DFT results

Ga2P4SiZn (I-42m) by DFT-r2SCAN -> surface energy of the most stable (001) termination 1.137 J/m²
AgGaS4Zn2 (I-42m) by r²SCAN+rVV10 -> surface energy of the most stable (001) termination 0.733 J/m²
BN (F-43m) by r²SCAN+rVV10 -> surface energy of the most stable (001) termination 5.598 J/m²
ordered Pt3Cd0.5Zn1.5 (P2_1/m), face: (0 0 1) by DFT-r2SCAN -> surface energy of the most stable (001) termination 1.37 J/m², WF of the (001) termination with the lowest surface energy 3.85 eV
CuTa2Te4 (P2_1/m), face: (0 0 1) by r²SCAN+rVV10 -> surface energy of the most stable (001) termination 0.29 J/m², WF of the (001) termination with the lowest surface energy 5.09 eV
Hg2MgTe4Zn (I-42m), face: (0 0 1) by r²SCAN+rVV10 -> surface energy of the most stable (001) termination 0.27 J/m²
CuGaTe4Zn2 (I-42m) by r²SCAN+rVV10 -> surface energy of the most stable (001) termination 0.509 J/m²
Ag2SiTe4Zn (I-4) by r²SCAN+rVV10 -> surface energy of the most stable (001) termination 0.431 J/m²